Calculated properties

Formula	Space group	System	Functional	Result
Na2BaZn	P4mm	-	r²SCAN	total magnetic moment per atom 0.00 μB/atom
LiTlTe	P4/nmm	-	HSE06	computed band gap 1.33 eV
KAuSe	Cmcm	-	HSE06	enthalpy of formation -0.82 eV atom⁻¹
Ti2NCl2	R-3m	-	r²SCAN	current spin polarization (I_maj − I_min)/(I_maj + I_min) 0.0 %; minimum directional plasma frequency 0.50 eV; free-carrier plasma frequency along the direction where it is highest 4.35 eV; electron mean free path–resistivity product λρ_0 19.6 10⁻¹⁶ Ω m²; resistivity times electron mean free path along the axis where the product is smallest 13.2 10⁻¹⁶ Ω m²; √⟨v_F²⟩ 4.98 10⁵ m/s
Fe3Pt2Ga	Cmmm	-	r2SCAN+rVV10	total magnetic moment per atom 1.55 μB/atom
Zr2TiMoGa2	Immm	-	isotropic Eliashberg theory in r2SCAN	Tc (isotropic Migdal–Eliashberg) 0.9 K
BeIn2F4	Pnma	-	HSE06	computed smallest direct gap 3.36 eV
bismuth diselenide (BiSe2)	C2/m	-	r2SCAN+rVV10	enthalpy of formation -0.24 eV atom⁻¹
Cs2Zn10P3Br13	Cm	temperature: 300	Boltzmann equation in PET-MAD, on a structure that the potential relaxed and DFT didn't	off-diagonal fraction κOD/κL at 300 K (phonon Boltzmann transport, MLFF) 52 %; four-phonon scattering fraction for heat-carrying phonons at 300 K (BTE, MLIP) 22 %; thermal-conductivity-weighted median phonon mean free path at 300 K from the BTE with a machine-learning interatomic potential 4.9 nm
CaPb2P2	P63/mmc	-	r2SCAN+rVV10	hole effective mass in the heaviest direction 0.52 m₀; splitting between the top two valence bands at the VBM 0.98 eV; closest approach in energy of the next band to the lowest conduction band in the vicinity of the CBM 0.39 eV; minimum energy spacing between the highest and second-highest valence bands near the band edge 0.80 eV; averaged effective mass of the heavier carrier type (electron or hole) 0.28 m₀; electron vs. hole anisotropy contrast 5.5
LiSrAlH6	F-43m	-	r2SCAN, for one domain at 0 K	absolute value of the piezoelectric charge constant d33 along the c axis 0.0 pC/N
K4AlGe	P4/nmm	-	r²SCAN	D_calc 1.39 g/cm3; formation energy with respect to competing phases 33 meV atom⁻¹; electronic DOS g(EF) 0.49 per eV per atom